Computed values

With optB88-vdW//rev-vdW-DF2, we obtain for the reaction Ir(hfac)(CO)2* → Ir(CO)2* + hfac* on Ir(111) precovered with 7.4 Si per nm² (1.61 nm² cell, hfac: hexafluoroacetylacetonate) (remark: the same calculation in rev-vdW-DF2 missed its lab check on clean surfaces' barriers; only an estimate, as no saddle converged) a transition-state energy relative to the gas-phase reactant of -1.88 eV.
With optB88-vdW//rev-vdW-DF2, we obtain for the reaction Ni(CH2CHCH2)(Cp)* → Ni(CH2CHCH)(Cp)* + H* on Ni/Si-terminated NiSi(111) precovered with 2.6 N(CH3)2 per nm² (1.16 nm² surface supercell) (remark: the same calculation in rev-vdW-DF2 missed its lab check on clean surfaces' barriers; the layer rearranges into a higher form than its reference, and a lower one may exist; the barrier may be too low, as DFT didn't follow the whole path; any barrier to entering the layer is left out) a transition-state energy relative to the gas-phase reactant of -0.19 eV.